First-principles data

The point defect Mn_Ti in cubic Ti2CrCo intermetallic in Fm-3m, no. 225 (1 in 16) was studied in r2SCAN (remark: doubtful), where its density of states within about 0.4 eV of the Fermi level equals 0.738 states/eV per atom, its spin polarisation near the Fermi level equals -75.40 %, its net spin moment of the cell equals 3.653 μB and its largest spin moment on one atom equals 3.458 μB.

The point defect S_O (site 3 of 4) in triclinic CuK6Si2O8 in P-1, no. 2 (12.5% S) was studied in r²SCAN+D3(BJ)-ATM, where its net spin moment of the cell equals 1 μB and its largest spin moment on one atom equals 0.557 μB.